Calculated properties

Within DFT (PBEsol), a (100)-oriented film of PdAuSn6Sb2 (thickness ≈ 12 Å, indices referred to the ordered cell, Bi substituted for the outermost Sn) is found to have a density of states within about 0.2 eV of the Fermi level of 0.507 states/eV per atom. Within DFT (PBEsol), a Bi_Sn center (next to 4 S and 2 Te) in a sheet of Sn2S3Te (1 in every 12 substituted) is found to have a work function of 5.8 eV.